Task: estimate the PBEsol on HSE06 geometries result for the (Hf_Al + La_Al) complex in corundum (Al2O3) (charge 0, spin 1/2, about C3 symmetry, nucleus: O with 3 Al at 1.84 to 1.98 Å and 1 Hf at 2.06 Å, 2.06 Å from the atom with the most spin, mean of 3 alike).
Answer: ¹⁷O isotropic hyperfine coupling constant 1.63 MHz, ¹⁷O anisotropic HFCC A_aniso (A∥ = A_iso + 2A_aniso) -2.48 MHz, eQV_zz/h at the ¹⁷O nucleus 2.43 MHz and integrated spin magnetization in the atom's Voronoi volume 0.032 electrons